## Cd3HgSeTe3 (space group R3m)
PBE results
remark: doubtful: it includes the strain energy of another functional's geometry
formation energy per atom: -0.4 eV per atom

## CrTiHfN3 (space group I4mm)
MACE-MPA-0 (machine-learned potential) results
formation energy per atom: -1.3 eV per atom

## orthorhombic Mo2Ti (space group Fmmm)
PBE results
formation energy per atom: -0.1 eV per atom

## tetragonal CrZrHfN3 (space group I4mm)
PET-OMat-S (machine-learned potential) results
formation energy per atom: -1.3 eV per atom

## PdSeS (space group Pca21)
PBE results
remark: doubtful: it includes the strain energy of another functional's geometry
formation energy per atom: -0.2 eV per atom

## monoclinic ordered Hf0.5Zr0.5O2 (space group Pc)
TPSS results
remark: doubtful: it includes the strain energy of another functional's geometry
formation energy per atom: -3.6 eV per atom

## Sc2YInO6 (space group R3)
LDA results
formation energy per atom: -3.5 eV per atom

## orthorhombic PtPdSr (space group Imma)
r2SCAN+rVV10 results
remark: doubtful: it includes the strain energy of another functional's geometry
formation energy per atom: -0.8 eV per atom

## TiWTe3Se, two-dimensional (2D) nanosheet
WC results
formation energy per atom: -0.4 eV per atom

## orthorhombic NiIrGeSi (space group Pmm2)
LDA results
remark: doubtful: it includes the strain energy of another functional's geometry
formation energy per atom: -0.4 eV per atom

## monoclinic VTa3O10 (space group Pm)
PBEsol results
formation energy per atom: -2.7 eV per atom

## monoclinic MoNbTa2C3 (space group Pm)
r²SCAN results
formation energy per atom: -0.5 eV per atom

## monoclinic ordered Sn0.5Ge0.5Se2 (space group P2/m)
vdW-DF-cx results
formation energy per atom: -0.3 eV per atom

## CsKAgSbCl6 (space group F-43m)
PBEsol results
remark: doubtful: it includes the strain energy of another functional's geometry
formation energy per atom: -1.3 eV per atom

## monoclinic Nb4Ta2CN2 (space group C2)
r²SCAN results
formation energy per atom: -0.9 eV per atom

## tetragonal LaGeSi (space group I-4m2)
r²SCAN results
remark: doubtful: it includes the strain energy of another functional's geometry
formation energy per atom: -0.7 eV per atom